First-principles data

Formula & Case & Functional & Remark & Result \\
\hline
vacancy-compensated Ba-doped ZrO$_{2}$ (monoclinic, P21/c) with 3.12% Ba on cation sites and 1.56% vacancies on O sites & clamped to the polar phase's (001) plane at 0% biaxial strain, in its own lowest orientation, one quasi-random Zr31BaO63 cell & LDA & not checked against measurements & mean static permittivity (at fixed strain) 19.7; static permittivity normal to the film (at fixed strain, with its long axis along the film's normal and its twofold axis in the film's plane) 16.5; mean optical permittivity 5.30; lowest principal static permittivity (at fixed strain) 16.2; middle principal static permittivity (at fixed strain) 21.1; highest principal static permittivity (at fixed strain) 21.8 \\
anatase-structured TiO$_{2}$ & (101) film at +0.5% biaxial strain, space group C2/m, the ideal anatase cell's axes, single domain at 0 K and fixed strain & r²SCAN+rVV10 with PBEsol's Born charges and ε∞ & this method missed its lab check & mean static permittivity 49.3; static permittivity normal to the film 51.4; static permittivity along a 56.1; static permittivity along b 63.7; static permittivity along c 28.1 \\